First-principles data

| crystal | symmetry | theory | remark | result | observed |
|---|---|---|---|---|---|
| LiFe6Ge4 | R-3m, no. 166 | GGA-PBE | - | mass density 7.37 g cm⁻³; E_hull (compound itself excluded from the hull) -14 meV atom⁻¹; cohesive energy 4.36 eV/atom; total DOS at the Fermi energy 0.53 per eV per atom | LiFe6Ge4 (monoclinic, C2/m): density = 7.1 g/cm³ (directly measured, not X-ray density) |
| BiMn4O3(SeO3)3 | P1, no. 1 | r²SCAN+U | the magnetic order is undecided | magnetic moment 0.00 μB/atom | - |